Calculated properties

With HSE06 hybrid DFT, we obtain for GeSi$_3$O$_8$ (P3$_2$21, no. 154) a static dielectric constant of 4.7. Calculations on FeSb$_2$Se$_4$(001) (C2/m, no. 12) with r2SCAN+rVV10 yield a surface energy of 0.22 J/m².